amorphous InGaZnO₄ cooled from the melt at 3 K/ps, O atom (neighbours Zn at 2.03 Å (which has 4 O), In at 2.14 Å (5 O), In at 2.16 Å (5 O), In at 2.20 Å (6 O)), defect-free, quenched sample 2, 1 eV broadening, energy scale calibrated to ZnO's measured peak
functional: r2SCAN with a full core hole
remark: such values missed their lab check; a learned potential made the glass
X-ray absorption onset E_onset at the O K edge (0.25 Mb criterion): 531.91 eV
centroid energy of the O K-edge absorption spectrum between 528 and 548 eV: 538.30 eV
O K-edge NEXAFS peak position (1st of 3): 533.1 eV
absorption peak position E_peak at the O K edge (peak 2 of 3): 538.5 eV
hν at O K-edge XAS peak 3 of 3: 543.7 eV